Simulation summary

Q: What does PBE give for a neutral native Al interstitial (Al_{i}) in wurtzite AlN [P63mc, no. 186] (-1.5% biaxial strain in the (0001) plane, 36-atom supercell) (remark: doubtful: the result may have an error that comes from the set-up or the analysis)?
A: The max. displacement of host atoms is 1.837 Å.

Task: estimate the PBEsol result for a neutral Si-on-Co antisite (Si_{Co}) (site 2 of 2) in TiVCo2Si2 [Pmn21, no. 31] (24-atom simulation cell, with respect to the elemental phases) (remark: doubtful: it includes the strain energy of another functional's geometry).
Answer: E_f 0.6 eV

Q: What does LDA give for a (110)-oriented film of HgSe (thickness of about 9 Å, with substitution of the outermost Se by Te)?
A: The ionization energy is 4.9 eV.

Q: What does PBEsol give for Fe2PtNi9 [Cmmm, no. 65]?
A: The net magnetization is 0.9 μ_B/atom.